Calculated properties

crystal; space group; system; method; remark; highest phonon wavenumber at q = 0 (without LO–TO splitting) [cm^-1]
Ta3Cu2; I4/mmm; -; SevenNet-0 (machine-learned potential); without LO-TO splitting; 182
BeSiP2; Pna21; -; HSE06 hybrid DFT; without LO-TO splitting; 605
La2Zn2AsSbO2; P4mm; -; DFT (PBEsol); without LO-TO splitting; 406
CrRu2Ga; Fm-3m; cell parameters taken from CrMn2Ga; AM05; without LO-TO splitting; 311
Mg2CdZnSe4; I-42m; -; DFT (PBEsol); without LO-TO splitting; 289
CaSeO4; I-4; -; DFT (PBEsol); without LO-TO splitting; 875
Ge2BiSbTe5; R3m; -; DFT-LDA; without LO-TO splitting; 186
NiCuAl; Cmcm; -; HSE06 hybrid DFT; without LO-TO splitting; 334